Calculated properties

| formula | symmetry | case | method | remark | ratio to the clean film's ballistic conductance (along the same crystal direction) |
|---|---|---|---|---|---|
| orthorhombic Si2Ti | Fddd | isolated 1.24 nm thick (111) slab, axes labelled so that a is shortest and c longest, 20-layer slab, both surfaces Si-terminated, cut plane 0.28 Å above the next Si layer, 4.4 O atoms/nm² in an ordered overlayer on the upper surface, T = 300 K, transport along [10-1] | RPBE on rescaled r2SCAN geometries | not checked against measurements; partly reconstructed from the ideal cut; for the clean film: partly reconstructed from the ideal cut | 0.939 |